First-principles data

formula, symmetry, case, functional, result
V₂PdO₆, C2/c, calculated at 600 K, DFT (r2SCAN), κ_L 2.1 W m-1 K-1; isotopically pure lattice thermal conductivity 2.1 W m-1 K-1; κ_lat (grain size 100 nm) 2.0 W m-1 K-1; thermal diffusivity of the lattice 0.78 mm²/s; C_V per unit volume 2.69 MJ/(m³ K); heat-capacity-weighted anharmonic phonon linewidth as a percentage of frequency 6.5
CuVO4, Imma, at 300 K, r2SCAN+rVV10, 50% quantile of the κ_L-weighted phonon frequency distribution for a 100 nm grain size 133 cm⁻¹; 90% quantile of the κ_L-weighted phonon frequency distribution for a 100 nm grain size 346 cm⁻¹